Simulation summary

crystal, symmetry, system, theory, work function Φ [eV]
tetragonal PdPtGe(100), "P4/nmm, No. 129", 3.8 Å thick, MS-B86bl, 4.72